With PET-OMAD-S (machine-learned potential), we obtain for a (110)-oriented surface of tetragonal NaBi (space group #123) (t_film = 12.2 Å) a surface energy of 0.35 J/m2.

Calculations on a (001)-oriented surface of tetragonal WSi2 (space group #139) (t_film = 3.9 Å) with PBE yield a surface energy of 2.38 J/m2.